First-principles data

Task: estimate the HSE result for the (0001) surface of trigonal tellurium (6.0 Å film).
Answer: VBM depth below vacuum 5.92 eV
When Te (P3121) is measured, the ionisation energy is 4.9 eV (photoemission threshold).

Task: estimate the HSE06@PBE result for the (11-20) surface of PbSb2O6-type CaSb2O6 [P-31m] (5.3 Å film).
Answer: VBM depth below vacuum 8.65 eV

Task: estimate the HSE06@PBE result for a (100) film of SiO2 (about 10 Å thick, with S for the outermost O).
Answer: VBM depth below vacuum 5.00 eV

Task: estimate the GGA-PBE result for the (100) surface of orthorhombic GaIn4P2As3 [#44] (8.5 Å film).
Answer: VBM depth below vacuum 4.98 eV

Task: estimate the PBE+D3(BJ) result for a 2D form of hexagonal indium gallium selenide InGaSe2 [#186] (2 layers) (remark: doubtful).
Answer: VBM depth below vacuum 5.76 eV

Task: estimate the RPBE+D3 result for a 2D form of SnGe3S4Se4 (remark: doubtful).
Answer: VBM depth below vacuum 5.69 eV

Task: estimate the r2SCAN+D3(BJ) result for a 2D form of monoclinic Sb2STe2 [#12] (2 layers).
Answer: VBM depth below vacuum 4.92 eV

Q: What does revPBE give for the (111) surface of antifluorite dimagnesium stannide [#225] (15.7 Å film)?
A: The VBM depth below vacuum is 3.24 eV.

Q: What does HSE give for the (110) surface of gallium monoarsenide (4.0 Å film)?
A: The VBM depth below vacuum is 5.65 eV.
As measured, it has an ionisation energy of 5.5 eV (zinc blende, single crystal, (110) face, cleaved in UHV).

Task: estimate the HSE result for the (001) surface of rock salt stannous telluride (6.3 Å film).
Answer: VBM depth below vacuum 3.95 eV

Q: What does GGA-PBE give for the (10-10) surface of hexagonal magnesium zinc selenide MgZnSe2 [#186] (7.2 Å film)?
A: The VBM depth below vacuum is 5.89 eV.

Task: estimate the HSE06@PBE result for a 2D form of trigonal Ge2Sb2Se5 [#164] (2 layers).
Answer: VBM depth below vacuum 5.07 eV

Q: What does HSE06@PBE give for the (010) surface of monoclinic strontium tin oxide SrSnO2 [#11] (4.4 Å film)?
A: The VBM depth below vacuum is 5.12 eV.

Q: What does GGA-PBEsol give for the (11-20) surface of rhombohedral cadmium mercury telluride CdHg4Te5 [#160] (9.2 Å film)?
A: The VBM depth below vacuum is 4.96 eV.

Q: What does GGA-PBEsol give for the (11-20) surface of trigonal Ga2PSb [#156] (8.3 Å film)?
A: The VBM depth below vacuum is 4.90 eV.

Task: estimate the GGA-PBE result for the (11-20) surface of rhombohedral CdSnSeTe [#160] (4.3 Å film).
Answer: VBM depth below vacuum 5.12 eV

Q: What does vdW-DF2 give for the (11-20) surface of rhombohedral Al5P2As3 [#160] (4.0 Å film)?
A: The VBM depth below vacuum is 5.82 eV.

Q: What does BLYP give for the (110) surface of zinc blende SiGe (9.9 Å film, hydrogen-capped)?
A: The VBM depth below vacuum is 4.42 eV.

Task: estimate the optB86b-vdW result for a 2D form of rhombohedral BiSbSe2Te [#160] (2 layers).
Answer: VBM depth below vacuum 5.47 eV

Q: What does GGA-PBE give for the (110) surface of antifluorite dimagnesium silicide (9.0 Å film)?
A: The VBM depth below vacuum is 3.86 eV.

Task: estimate the GGA-PBE result for the (001) surface of orthorhombic tin monocarbide [#58] (3.5 Å film).
Answer: VBM depth below vacuum 4.16 eV

Q: What does GGA-PBEsol give for the (010) surface of orthorhombic GeSi3 [#26] (20.1 Å film, hydrogen-capped)?
A: The VBM depth below vacuum is 4.29 eV.

Q: What does GGA-PBEsol give for the (110) surface of Sb4Se3Te3 [P-1] (14.0 Å film)?
A: The VBM depth below vacuum is 4.86 eV.

Q: What does HSE03 give for the (0001) surface of 2H-germanium (13.2 Å film, hydrogen-capped)?
A: The VBM depth below vacuum is 4.42 eV.